DFT results

| Crystal | Symmetry | Case | Method | Remark | Result |
|---|---|---|---|---|---|
| ZrCuSi(001) slab | Pnma | 3.6 Å thick layer | HSE06 | - | calculated E_g 0.00 eV |
| PtNi₂(010) slab | C2/m | 3.7 Å thick layer | PBEsol | - | net spin moment 0.64 μB per atom |
| WMo₂CrN₄ | P6̄m2 | neutral V_Mo, 32-atom host supercell, chemical potentials taken from the elemental phases | BEEF-vdW | doubtful: it includes the strain energy of another functional's geometry | formation enthalpy -0.13 eV |
| Ba₃NiN₂O | P4/mmm | neutral V_O, supercell of 28 atoms | LC-ωPBE | doubtful | calculated largest energy gap near the Fermi level 3.789 eV |
| HfTi3C2N2 | P4mm | Mo substituting for Ti (site 1 of 3), 1 in 12 | r2SCAN | - | unit-cell edge length a 3.105 angstrom; c-axis lattice parameter 8.691 angstrom; mean distance between the dopant and its 6 nearest neighbours 2.236 angstrom; per-atom volume change ΔV/V_0 0.131 % |
| Sr₂Pt₂GaAl | Ibam | - | PET-OMAD-S (machine-learned potential) | - | formation energy per atom -0.81 eV per atom |
| CuNbO₃(010) slab | P1̄ | 9.0 Å thick layer | HISS | - | EA 3.70 eV |
| Li3AgHg2Si2Se8 | P1 | - | PET-MAD-S 1.6 (machine-learned potential) | - | K_0 38 GPa |
| BaTiNiAs₂ | I4̄m2 | - | MS1 | doubtful: it includes the strain energy of another functional's geometry | formation energy per atom -0.94 eV per atom |
| half-Heusler NbIrGe | - | neutral V_Ge, supercell of 48 atoms | r2SCAN | - | total magnetic moment per cell 2 μB; maximum spin magnetic moment on a single atom 0.141 μB |
| K₂PtSb₂ | Cmcm | - | r²SCAN+D3(BJ)-ATM | doubtful | directionally averaged hole effective mass (harmonic mean) 1.069 m_e |
| Y2AgSe | Cmcm | (110) surface, 11.7 Å film | HSEsol | - | density of states within about 0.2 eV of the Fermi energy 0.540 states/eV per atom |